Calculated properties

Si-doped monoclinic ZrO2 (P21/c) with 18.8% of cation sites substituted (stress-free, Zr26Si6O64 SQS supercell, one configuration) was studied in r2SCAN+rVV10 (remark: the monoclinic phase is strongly distorted; a more distorted form of the stress-free monoclinic phase is lower), where its lattice parameter β of the monoclinic cell equals 97.7 ° and its volume per cation equals 33.72 Å3.